Computed values

formula  space group  theory  real part ε1 of the complex permittivity for 633 nm light  imaginary part of the dielectric constant at a wavelength of 633 nm
PrPdHg  P-62m  DFT-r2SCAN  -1.4  16